Rh(MeCp) adsorbed on Rh(211); r2SCAN+rVV10//rev-vdW-DF2 (remark: the same calculation in rev-vdW-DF2 missed its lab check; the slab's lower magnetic state isn't used); energy of formation from Rh(s), CH₄(g) and H₂(g) 4.65 eV
trivalent silicon center bonded to one Si and two O atoms near the interface in SiO₂-covered Si₀.₇₅Ge₀.₂₅(110) strained to match Si, 1.4 Å into the amorphous SiO2 from interface 1, total charge 0, reaction: Si-H + HF → Si-F + H2; r2SCAN+rVV10 (remark: one path at one site in one model; not checked against measurements); activation barrier in the forward direction 1.45 eV
substrate-free Hf₀.₅Zr₀.₅O₂ film with a thickness of 10 cation layers, cut parallel to the (110) plane of the polar Pca21 crystal, Ps along c, interleaved Hf and Zr atomic layers, nothing adsorbed; r2SCAN+rVV10 (remark: this method missed its lab check); surface relaxation of the metal-layer spacing d_1,2 compared with the bulk crystal (first layer outermost, mean of both surfaces) -17.4 %; surface relaxation of the metal-layer spacing d_2,3 compared with the bulk crystal (first layer outermost, mean of both surfaces) 7.7 %; surface relaxation of the metal-layer spacing d_3,4 compared with the bulk crystal (first layer outermost, mean of both surfaces) -5.0 %; surface relaxation of the metal-layer spacing d_4,5 compared with the bulk crystal (first layer outermost, mean of both surfaces) 2.0 %; surface relaxation of the metal-layer spacing d_5,6 compared with the bulk crystal (first layer outermost, mean of both surfaces) -2.2 %
Zn and Zr co-doped wurtzite AlN (25% and 25% of cation sites, respectively), zero pressure, one Al₂₄Zn₁₂Zr₁₂N₄₈ SQS; r2SCAN+rVV10; ρ 4.671 g/cc; effective polar phonon frequency perpendicular to c 547 1/cm; effective frequency of polar phonons polarized along c 388 1/cm
non-crystalline SiO₂ carrying 4.1 OH per nm² of surface, C atom (in a molecule with no bond to the surface; bonded to O and 2 C; one of 2 alike) of intact adsorbed hexafluoroacetylacetone (enol), θ = 0.69 nm⁻²; r2SCAN ΔSCF on r2SCAN+rVV10 geometries (remark: not checked against measurements; one small patch, and a learned potential made the glass; the surface is metastable, as it has a lower form); change in carbon 1s binding energy from that of carbon bonded to O and 2 C in gaseous hexafluoroacetylacetone at heavy-atom distances of 1.31, 1.36 and 1.52 Å -0.60 eV; initial-state part of the C 1s shift (relative to C bonded to O and 2 C in gaseous Hhfac, 1.31, 1.36 and 1.52 Å from its heavy neighbours) 0.13 eV; final-state (screening) part of the C 1s shift (relative to C bonded to O and 2 C in gaseous Hhfac, 1.31, 1.36 and 1.52 Å from its heavy neighbours) -0.73 eV
ZrO₂(1̄11) (monoclinic, hydroxylated, bridging OH at 4.5 nm⁻²), C atom (in C12H33HfN4; bonded to 3 H and C; one of 4 alike) of reacted Hf(NEtMe)4 (turned into C12H33HfN4 (with H from the slab, on O and Zr)), θ = 0.75 nm⁻²; HSE06 ΔSCF on r2SCAN+rVV10 geometries (remark: not checked against measurements; other products may be lower); C 1s binding energy shift relative to C bonded to 3 H and one C in gas-phase Hf(NEtMe)4 -0.81 eV
reaction Mo(PhEt)* → Mo(cyclo[C(CHCH3)CHCHCHCHCH])* + H* on Mo(111), PhEt: ethylbenzene; harmonic transition-state theory on optB88-vdW//rev-vdW-DF2 (remark: the same calculation in rev-vdW-DF2 missed its lab check on barriers); 200 °C forward rate constant, log10(k/s⁻¹) 7.8; 300 °C forward rate constant, log10(k/s⁻¹) 8.5; 400 °C forward rate constant, log10(k/s⁻¹) 9.0; 300 °C reverse rate constant per site at unit coverages, log10(k/s⁻¹) 5.6
aqueous-phase reaction of HF₂⁻ and NH₄⁺ with the silicon cluster model Si(SiH₃)₂(OH)-SiH₃ that breaks the Si–Si bond, associative mechanism, 3 additional explicit waters, preformed etchant complex at 1 mol/L; PBE0-D3(BJ)/SMD//B3LYP-D4 (remark: this method missed its lab check); ΔG‡ at 25 °C (maximum rise in G from the reactants or any prior minimum) 91.2 kJ mol⁻¹; log₁₀(k_TST/s⁻¹) per bond (25 °C, [preassociated etchant] = 1 M) -3.2